When Cr₆HfP₄ (No. 187) is calculated with r²SCAN, the compression modulus is 135 GPa.
When SnCdTl₂S₄ (No. 121) is calculated with r2SCAN+rVV10, the compression modulus is 34 GPa.
When Pd₆LaCa (No. 187) is calculated with r²SCAN, the compression modulus is 107 GPa.
When AlMnY₂C (No. 123) is calculated with r²SCAN, the compression modulus is 88 GPa.
We ran r²SCAN on Bi6O8S (R-3) and found that its compression modulus is 18 GPa.
We ran r²SCAN on CuPt₄CoFe₂ (No. 99) and found that its compression modulus is 220 GPa.
When Mn₃Nb₂Sc (No. 123) is calculated with r²SCAN, the compression modulus is 86 GPa.
We ran r²SCAN on Sr₆ScGaB₆O₁₈ (No. 148) and found that its compression modulus is 97 GPa.
We ran r2SCAN+rVV10 on SnBSe3 (P1) and found that its compression modulus is 24 GPa.
When Ga₃PtCa₂ (No. 194) is calculated with r²SCAN, the compression modulus is 80 GPa.
When Sn₂Zr₃ScC₂ (No. 156) is calculated with r²SCAN, the compression modulus is 127 GPa.
When Rb2SnSi3O9 (P63/m) is calculated with r²SCAN, the compression modulus is 80 GPa.
We ran r²SCAN on sodium trihydrogen selenite (No. 14) and found that its compression modulus is 21 GPa.
We ran r²SCAN on silver orthotellurate (No. 148) and found that its compression modulus is 69 GPa.
We ran r²SCAN on Zn₂HgO₃ (No. 43) and found that its compression modulus is 127 GPa.
When alpha-LaS2 (P21/c) is calculated with r²SCAN, the compression modulus is 73 GPa.